Computed values

We ran HSE on Bi_S (site 2 of 2) in monoclinic La2S3 in C2/m, #12 (Bi doping level: 16.7%) and found that its theoretical widest gap near the Fermi level is 0.737 eV, its theoretical gap between filled and empty levels is 0.737 eV, its net spin moment of the cell is 1 μB and its largest spin moment on one atom is 0.556 μB. Measurements on undoped La2S3 (phase not stated) find a band gap of 2.8 eV.
When the (100) monoclinic MgSn2 surface in C2/m, #12 (9.5-Å-thick slab) is calculated with r²SCAN, the theoretical band gap is 0.0 eV.
We ran GGA-PBEsol on a (001) film of ZrTiSn (about 8 Å thick (on the ordered crystal's own axes)) and found that its lattice constant a is 3.955 Å, its mean distance to the nearest neighbour is 2.804 Å and its height between the outermost atoms is 4.809 Å.
We ran rVV10 on the (0001) trigonal Nb4Mo3Ru2 surface in P-3m1, #164 (8.2-Å-thick slab) (remark: doubtful: it includes the strain energy of another functional's geometry) and found that its surface energy is 3.5 J/m2.